When ZnMnTeO$_6$ (space group #163) is calculated with r2SCAN+U, the mean on-site interatomic force constant (IFC) for Zn is 85 N/m, the mean on-site interatomic force constant (IFC) for Mn is 504 N/m, the mean on-site interatomic force constant (IFC) for Te is 723 N/m and the mean on-site interatomic force constant (IFC) for O is 249 N/m.

When arsenic triselenide (As$_2$Se$_3$) (space group #2) is calculated with r2SCAN+rVV10, the mean on-site interatomic force constant (IFC) for As is 155 N/m and the mean on-site interatomic force constant (IFC) for Se is 115 N/m.

When CaMn$_2$Bi$_2$ (space group #164) is calculated with r2SCAN+rVV10, the mean on-site interatomic force constant (IFC) for Ca is 53 N/m, the mean on-site interatomic force constant (IFC) for Mn is 74 N/m and the mean on-site interatomic force constant (IFC) for Bi is 103 N/m.

When CaGaAlSe$_4$ (space group #125) is calculated with r2SCAN+rVV10, the mean on-site interatomic force constant (IFC) for Ca is 42 N/m, the mean on-site interatomic force constant (IFC) for Ga is 176 N/m, the mean on-site interatomic force constant (IFC) for Al is 164 N/m and the mean on-site interatomic force constant (IFC) for Se is 123 N/m.

We ran DFT-r2SCAN on Ca$_3$Al$_2$P$_4$ (space group #15) and found that its mean on-site interatomic force constant (IFC) for Ca is 75 N/m, its mean on-site interatomic force constant (IFC) for Al is 164 N/m and its mean on-site interatomic force constant (IFC) for P is 138 N/m.

We ran DFT-r2SCAN on Na$_3$Cd$_2$SbO$_6$ (space group #12) and found that its mean on-site interatomic force constant (IFC) for Na is 61 N/m, its mean on-site interatomic force constant (IFC) for Cd is 154 N/m, its mean on-site interatomic force constant (IFC) for Sb is 528 N/m and its mean on-site interatomic force constant (IFC) for O is 167 N/m.

We ran r2SCAN+rVV10 on germanium selenide (GeSe) (space group #166) and found that its mean on-site interatomic force constant (IFC) for Ge is 100 N/m and its mean on-site interatomic force constant (IFC) for Se is 100 N/m.

When BiCdS$_2$Cl (space group #62) is calculated with DFT-r2SCAN, the mean on-site interatomic force constant (IFC) for Bi is 108 N/m, the mean on-site interatomic force constant (IFC) for Cd is 72 N/m, the mean on-site interatomic force constant (IFC) for S is 105 N/m and the mean on-site interatomic force constant (IFC) for Cl is 45 N/m.

When NbN2F5 (space group Imm2) is calculated with r2SCAN+rVV10, the mean on-site interatomic force constant (IFC) for Nb is 735 N/m, the mean on-site interatomic force constant (IFC) for N is 812 N/m and the mean on-site interatomic force constant (IFC) for F is 171 N/m.

We ran DFT-r2SCAN on Ba$_2$SrSc$_2$O$_6$ (space group #139) and found that its mean on-site interatomic force constant (IFC) for Ba is 102 N/m, its mean on-site interatomic force constant (IFC) for Sr is 121 N/m, its mean on-site interatomic force constant (IFC) for Sc is 300 N/m and its mean on-site interatomic force constant (IFC) for O is 136 N/m.

We ran DFT-r2SCAN on K$_3$ScSb$_2$O$_6$ (space group #164) and found that its mean on-site interatomic force constant (IFC) for K is 48 N/m, its mean on-site interatomic force constant (IFC) for Sc is 206 N/m, its mean on-site interatomic force constant (IFC) for Sb is 420 N/m and its mean on-site interatomic force constant (IFC) for O is 177 N/m.

When ordered Ba$_3$As$_{0.5}$P$_{1.5}$ (space group #146) is calculated with r2SCAN+rVV10, the mean on-site interatomic force constant (IFC) for Ba is 60 N/m, the mean on-site interatomic force constant (IFC) for As is 61 N/m and the mean on-site interatomic force constant (IFC) for P is 64 N/m.